| Formula | Symmetry | Case | Method | Remark | E_vac − E_F [eV] |
|---|---|---|---|---|---|
| Al1 Ir1 Lu1 | P-62m, No. 189 | (10-10)-oriented surface, 6.0 Å film | PBEsol | - | 3.6 |
| Au1 P1 Sr1 | Immm, No. 71 | (100)-oriented surface, 6.4 Å film | HSE06 | - | 3.6 |
| beta-PtO2 | Pnnm | (001) surface, 4.7 Å film | LAK | - | 5.6 |
| Co1 Hf1 Pt2 | I4/mmm, No. 139 | (100)-oriented surface, 3.9 Å film | HSE06 | doubtful | 4.5 |
| Ge1 Ni3 Si2 | - | film, in (001) orientation,, about 8 Å thick ({101} on the underlying tetragonal axes), with Pt for the outermost Ni | HSE12s | - | 4.9 |
| As1 S2 Sn6 Te3 | C2/m, No. 12 | (010)-oriented surface, 19.1 Å film | vdW-DF-cx | - | 4.6 |
| Al1 Ca3 Mg2 | P4/mmm, No. 123 | (110)-oriented surface, 5.4 Å film | LDA | - | 3.1 |
| V5Cr4 | I4/mmm | (110) surface, 12.3 Å film | mBEEF | - | 4.8 |
| Ca2 Ni1 | Pnma, No. 62 | (010)-oriented surface, 3.9 Å film | HSE06 | - | 2.9 |
| Ti2ZnAl3 | - | (100) film, about 8 Å thick (on the ordered crystal's own axes) | TM | - | 4.2 |
| Sc4 Se1 Te4 | C2/m, No. 12 | (110)-oriented surface, 3.8 Å film | SG4 | - | 4.0 |
| Ca2AgGaN | P21/m | (001) surface, 22.1 Å film | vdW-DF-C09 | - | 1.4 |
| Pd8 Pt2 Sn1 | C2/m, No. 12 | (001)-oriented surface, 5.9 Å film | HSE06 | - | 5.0 |
| La2 Sb1 | P4/nmm, No. 129 | (101)-oriented surface, 12.3 Å film | r²SCAN+SOC | - | 2.5 |
| Cu2SnTe3 | Imm2 | (100) surface, 6.5 Å film | PBEsol | - | 4.7 |
| As1 Au1 Sr1 | P-6m2, No. 187 | (11-20)-oriented surface, 6.7 Å film | WC | - | 3.6 |
| Ca2 In1 Pt2 | C2/c, No. 15 | (100)-oriented surface, 4.8 Å film | r2SCAN | - | 3.0 |
| Ru4Pt | P63/mmc | (10-10) surface, 7.0 Å film | r2SCAN | - | 5.0 |
| Ni8 Ti1 | I4/mmm, No. 139 | (100)-oriented surface, 11.1 Å film | r2SCAN | - | 4.6 |
| Pd1 Pt1 Se2 Te2 | P2₁/c, No. 14 | (010)-oriented surface, 13.0 Å film | LDA | - | 5.1 |
| Ni1 P1 Rh1 | P-62m, No. 189 | (10-10)-oriented surface, 15.3 Å film | r2SCAN | - | 4.9 |
| TaMo10 | C2/m | (100) surface, 11.2 Å film | HSE06 | - | 3.6 |
| ZrNbGa | I4/mmm | (100) surface, 9.6 Å film | HSE06 | - | 3.7 |
| B4 Co2 Ta1 | Immm, No. 71 | (001)-oriented surface, 18.5 Å film | v2-sregTM | - | 5.1 |